Computed values

PBEsol+DMFT gives T′-La2CuO4 (I4/mmm) (-0.75% biaxial strain in the (100) plane) a maximum PM-phase persistent d-shell moment of 0.156 Bohr magnetons, a largest instantaneous d-electron local moment of 0.731 Bohr magnetons and a quasiparticle mass renormalisation of 1.472. PBEsol+DMFT gives trigonal Al3CuNi2 (P-3m1) a maximum PM-phase persistent d-shell moment of 0.019 Bohr magnetons, a largest instantaneous d-electron local moment of 0.922 Bohr magnetons and a quasiparticle mass renormalisation of 1.097. PBEsol+DMFT gives L12-ordered CoNi3 a maximum PM-phase persistent d-shell moment of 1.415 Bohr magnetons, a largest instantaneous d-electron local moment of 1.796 Bohr magnetons and a quasiparticle mass renormalisation of 3.167. PBEsol+DMFT gives orthorhombic HgPd3O6 (Cmmm) (lattice fixed to that of Pd3ZnO6) a maximum PM-phase persistent d-shell moment of 0.039 Bohr magnetons and a largest instantaneous d-electron local moment of 1.120 Bohr magnetons.